[HISS] Ni3Cu (010) (space group No. 12), 4.9 Å film: calculated bandgap energy = 0.0 eV